HSE06 hybrid DFT gives the (11-20) surface of GaAl3PAs3 in R3m (10.0 Å film) a theoretical E_gap of 1.5 eV.